Simulation summary

[DFT (PBEsol)] tetragonal AgMgZr in P4/nmm, tetragonal (remark: without LO-TO splitting): highest zone-center phonon = 248 cm⁻¹
[DFT (PBEsol)] orthorhombic BaGa5Ir2 in Immm, orthorhombic (remark: without LO-TO splitting): highest zone-center phonon = 326 cm⁻¹